Calculations on rhombohedral KNa2P (space group R3m) with rSCAN (remark: doubtful: it includes the strain energy of another functional's geometry) yield a formation energy of -0.37 eV per atom. With HSE06 hybrid DFT, we obtain for tetragonal CoRh6Pt (space group P4/mmm) a calculated bandgap energy of 0.00 eV. With MACE-MPA-0 (machine-learned potential), we obtain for monoclinic K2Ag2CuPdS4 (space group Cm) a formation energy of -0.44 eV per atom. With r2SCAN meta-GGA, we obtain for orthorhombic LaTaN2O (space group Fmmm) (uniaxial strain ε = -1.5% along [100]) (remark: doubtful) a conduction-band effective mass of 0.39 m_0.